Calculated properties

Task: estimate the SevenNet-l3i5 (machine-learned potential) result for Cr1 Pt7 in I4/mmm (uniaxial strain ∥ [001]: +3%, transverse dimensions constant).
Answer: energy relative to the unstrained cell 10.97 meV/atom and uniaxial stress, positive in tension 7.244 GPa

Task: estimate the PET-OMat-S (machine-learned potential) result for Mg1 O8 Pd4 in R-3m (under +1.2% shear between [11-20] and [1-100]).
Answer: energy relative to the unstrained cell 9.053 meV/atom and shear stress -2.477 GPa

Task: estimate the WC result for Ba2 Br2 Mg1 S2 in I4/mmm ((001)-plane biaxial strain: +3.6%).
Answer: energy relative to the unstrained cell 19.75 meV/atom and mean in-plane stress, positive in tension 2.852 GPa

Task: estimate the PBEsol result for K4Au2PBi in Amm2 (+2% uniaxial strain along [100]).
Answer: energy relative to the unstrained cell 0.351 meV/atom and uniaxial stress, positive in tension 0.198 GPa

Task: estimate the PBEsol result for Cs3 Nb1 O4 in Imm2 ((001)-plane biaxial strain: +0.75%).
Answer: energy relative to the unstrained cell 0.226 meV/atom and mean in-plane stress, positive in tension 0.322 GPa

Task: estimate the rigid-ion Morse (force field) result for ilmenite-type ZnSiO3 in R-3 (-1% biaxial strain in the (10-10) plane).
Answer: energy relative to the unstrained cell 2.193 meV/atom and mean in-plane stress, positive in tension -4.011 GPa

Q: What does SevenNet-0 (machine-learned potential) give for C1 Ge3 Si2 in P3m1 (under +1.5% shear between [11-20] and [0001]) (remark: doubtful: it relaxed to a cell whose proportions differ from the given one's by over 8%)?
A: The energy relative to the unstrained cell is 0.353 meV/atom and the shear stress is 0.432 GPa.

Q: What does HISS give for Hf3Ga2 in P4/mbm (+2% biaxial strain in the (001) plane) (remark: doubtful)?
A: The energy relative to the unstrained cell is 0.642 meV/atom.

Task: estimate the PET-MAD-S 1.6 (machine-learned potential) result for ordered Ag2GeS2Te0.5Se0.5 in Cm ((001)-plane biaxial strain: +1%).
Answer: energy relative to the unstrained cell 1.059 meV/atom and mean in-plane stress, positive in tension 0.726 GPa

Task: estimate the PET-MAD-S 1.6 (machine-learned potential) result for Sn2 Y1 Zn1 in P4/nmm (uniaxial strain ∥ [100]: +3.6%, transverse dimensions constant).
Answer: energy relative to the unstrained cell 9.650 meV/atom and uniaxial stress, positive in tension 3.652 GPa

Task: estimate the SevenNet-l3i5 (machine-learned potential) result for Sb3 Sn1 in R-3m (uniaxial strain ∥ [11-20]: +1%).
Answer: energy relative to the unstrained cell 0.361 meV/atom and uniaxial stress, positive in tension 0.366 GPa

Q: What does MEAM (force field) give for Co1 Fe2 Mn3 in P2/m ((010)-plane biaxial strain: -1.5%)?
A: The energy relative to the unstrained cell is 4.250 meV/atom and the mean in-plane stress, positive in tension is -3.872 GPa.

Q: What does r²SCAN give for AgAlO2 in P63/mmc (+1.2% shear strain between [11-20] and [1-100])?
A: The energy relative to the unstrained cell is 0.571 meV/atom and the shear stress is 1.378 GPa.

Task: estimate the PBEsol result for magnesium iron hydride (Mg2FeH6) in Fm-3m (under +4.5% shear between [110] and [001]).
Answer: energy relative to the unstrained cell 2.868 meV/atom and shear stress 2.882 GPa

Q: What does PET-OMat-S (machine-learned potential) give for Co2 Si3 W1 in P-4m2 ((001)-plane biaxial strain: +0.8%)?
A: The energy relative to the unstrained cell is 1.586 meV/atom and the mean in-plane stress, positive in tension is 2.327 GPa.

Q: What does MACE-MPA-0 (machine-learned potential) give for Ag4 Mg1 Ti1 in Cmmm (uniaxial strain ∥ [100]: -1.5%)?
A: The energy relative to the unstrained cell is 1.802 meV/atom and the uniaxial stress, positive in tension is -2.138 GPa.

Task: estimate the CHGNet 0.3.0 (machine-learned potential) result for Hf2 O8 Ti1 V1 in C222 (+2% (100) biaxial strain, out-of-plane dimension fixed).
Answer: energy relative to the unstrained cell 10.76 meV/atom and mean in-plane stress, positive in tension 6.577 GPa

Q: What does PET-OMat-S (machine-learned potential) give for Hf4AgIn3 in I4/mmm (+1% biaxial strain in the (100) plane)?
A: The energy relative to the unstrained cell is 1.412 meV/atom and the mean in-plane stress, positive in tension is 0.985 GPa.

Task: estimate the PBEsol result for Mg2GeSiO6 in Cc (+2.4% uniaxial strain along [001]).
Answer: energy relative to the unstrained cell 3.446 meV/atom and uniaxial stress, positive in tension 4.594 GPa

Q: What does PET-OMat-S (machine-learned potential) give for Ta2Mo5 in R-3m (-2% biaxial strain in the (10-10) plane)?
A: The energy relative to the unstrained cell is 14.74 meV/atom and the mean in-plane stress, positive in tension is -7.289 GPa.

Q: What does r²SCAN give for Hg5 Mg1 Te6 in P3m1 (uniaxial strain ∥ [11-20]: +1.5%, transverse dimensions constant)?
A: The energy relative to the unstrained cell is 1.330 meV/atom and the uniaxial stress, positive in tension is 0.828 GPa.

Q: What does SevenNet-l3i5 (machine-learned potential) give for Ru5NiSi6 in C2/m (-2% uniaxial strain along [010])?
A: The energy relative to the unstrained cell is 3.043 meV/atom and the uniaxial stress, positive in tension is -3.866 GPa.

Q: What does WC give for vacancy-ordered double perovskite cesium hexachloroplatinate (uniaxial strain ∥ [110]: +1.6%, transverse dimensions constant)?
A: The energy relative to the unstrained cell is 0.551 meV/atom and the uniaxial stress, positive in tension is 0.362 GPa.

Q: What does rigid-ion Morse (force field) give for nickel oxide (NiO) in R-3m (uniaxial strain ∥ [1-100]: +0.75%)?
A: The energy relative to the unstrained cell is 0.446 meV/atom and the uniaxial stress, positive in tension is 2.111 GPa.